crystal & case & functional & remark & result \\
\hline
free-standing α-Ga₂O₃ in the corundum structure (R3̄c, (101̄0) slab, thickness = 10 cation layers) & indexed on a 5.0 × 5.0 × 13.4 Å cell, with 3 H2O taken up on each face per 67 Å² cell & PBEsol on r2SCAN+rVV10 geometries & the same calculation in r2SCAN+rVV10 missed its lab check & E_surf (mean of both faces, relative to the crystal and free H2O at 0 K) 0.41 J m⁻²; reaction energy per H₂O taken up by the bare film (negative if exothermic) -1.653 eV \\
unsupported 5-cation-layer Hf₀.₅Zr₀.₅O₂ (100) slab cleaved from the tetragonal P42/nmc phase & indexed on a 3.6 × 3.6 × 5.2 Å cell, Hf and Zr in alternate planes, bare & r2SCAN+rVV10 & not checked against measurements; it may have no barrier to the lower form; only metastable & E_surf (mean of both faces) 1.90 J m⁻²; excess energy over the monoclinic bulk crystal (space group P21/c) 972.9 meV per cation; relative energy (vs. this slab's lowest-energy structure found) 64 meV per cation; unsigned vacuum potential jump ΔV_vac between opposite faces 0.00 eV \\
a free-standing (100) film of 6 cation layers cut from cubic (fluorite, Fm-3m) CeO2 & with 1 × (3 O replaced by 2 N) on each face per 29 Å² cell & LDA on r2SCAN+rVV10 geometries & not checked against measurements & E_surf (mean of both faces, relative to the crystal and free NH3 and H2O at 0 K) 4.47 J m⁻²; energy relative to the bulk cubic (fluorite, Fm-3m) phase and free NH3 and H2O at 0 K 1368.9 meV per cation; ΔE_rxn for the bare film reacting with NH₃ to release H₂O, per 3 O exchanged for 2 N (negative = exothermic) 4.697 eV; unsigned vacuum potential jump ΔV_vac between opposite faces 0.00 eV \\
unsupported 8-cation-layer ZrO₂ (112) slab cleaved from the tetragonal P42/nmc phase & indexed on a 3.6 × 3.6 × 5.2 Å cell, with 2 × (O replaced by 2 F) on each face per 37 Å² cell & r2SCAN on r2SCAN+rVV10 geometries & not checked against measurements; it may have no barrier to the lower form; only metastable & E_surf (mean of both faces, relative to the crystal and free HF and H2O at 0 K) -0.66 J m⁻²; energy measured from bulk monoclinic (P21/c) and reservoirs of free HF and H₂O at 0 K -109.6 meV per cation; unsigned vacuum potential jump ΔV_vac between opposite faces 0.00 eV \\
free-standing 6-cation-layer (100) slab of body-centred tetragonal P42/mnm ZnO & indexed on a 5.5 × 5.5 × 3.3 Å cell, 2×1 cell, with 2 HF taken up on each face per 36 Å² cell & PBEsol on r2SCAN+rVV10 geometries & not checked against measurements & E_surf (mean of both faces, relative to the crystal and free HF at 0 K) -0.29 J m⁻²; E_rel (refs. bulk P63mc WZ and free HF, 0 K) 7.6 meV per cation; energy of the parent crystal relative to bulk wurtzite (P63mc) 61.9 meV per cation; reaction energy per HF taken up by the bare film (negative if exothermic) -1.078 eV \\
unsupported 6-cation-layer HfO₂ (110) slab cleaved from the tetragonal P42/nmc phase & indexed on a 3.6 × 3.6 × 5.2 Å cell, with 2 × (O added as a peroxide) on each face per 26 Å² cell & LDA on r2SCAN+rVV10 geometries & not checked against measurements; it may have no barrier to the lower form; only metastable & E_surf (mean of both faces, relative to the crystal and free O2 at 0 K) 1.55 J m⁻²; E_form from bulk monoclinic P21/c and free molecular O₂ at 0 K 534.8 meV per cation; unsigned vacuum potential jump ΔV_vac between opposite faces 0.01 eV \\
a free-standing (110) film of 2 cation layers cut from rutile (P42/mnm) SnO2 & bare & r2SCAN+rVV10 & not checked against measurements & E_surf (mean of both faces) 1.39 J m⁻²; energy above the bulk P42/mnm rutile phase 931.5 meV per cation; unsigned vacuum potential jump ΔV_vac between opposite faces 0.00 eV \\
substrate-free film with 12 layers of cations cut parallel to (010) from a theta-phase Al₂O₃ crystal (C2/m) & indexed on a 11.8 × 2.9 × 5.6 Å cell, bare & r2SCAN+rVV10 & not checked against measurements & E_surf (mean of both faces) 2.14 J m⁻²; energy above bulk α (corundum, R3̄c) 434.0 meV per cation; unsigned vacuum potential jump ΔV_vac between opposite faces 0.00 eV \\